DFT results

an O vacancy near the interface of amorphous Al2O3 on bixbyite In2O3(001), 3.0 Å into the amorphous Al2O3 from interface 1, at a site bonded to 3 Al
functional: HSE
remark: one site in one model; this method missed its lab check
isotropic HFCC (27Al) of the atom with the largest spin population, charge state +1: 320.6 MHz